Simulation summary

Calculations on InGa₃Al₂N₆ [No. 156] ((0001)-plane biaxial strain: -1.2%) with DFT (PBE) yield a strain perpendicular to the (0001) plane of 0.605 %.
With DFT (PBE), we obtain for 24R-SiC ((0001)-plane biaxial strain: -1.2%) a strain perpendicular to the (0001) plane of 0.236 %.